* tetragonal CoHfRh$_2$ (space group P4/mmm, #123): GGA-PBEsol bulk modulus 227 GPa